Simulation summary

1. InF3(01-12), ligand transfer F* + HCl → Cl* + HF, which hands Cl to a top In atom (originally bonded to 6 F), 1.17 nm² cell: r2SCAN+rVV10 product-state length of the new Cl-In bond 2.55 Å